DFT results

PBE+D3(BJ) predicts that indium monotelluride (InTe) in P6_3/mmc (-1.2% biaxial strain in the (0001) plane) has a strain energy per atom of 2.210 meV per atom and a mean biaxial stress (tension positive) of -0.761 GPa.
DFT-PBEsol gives Cu2ZnSnO4 in P-3m1 (-0.5% biaxial strain in the (0001) plane) an out-of-plane strain normal to (0001) of 0.347 %.